DFT results

BH2 on Rh(111) with 11.9 preadsorbed F atoms per nm², slab cell with a surface area of 1.01 nm² / rev-vdW-DF2 / shortest B–Rh bond length between adsorbate and surface 2.09 Å / shortest H–Rh bond length between adsorbate and surface 1.67 Å / maximum B-H bond length within the adsorbate 1.42 Å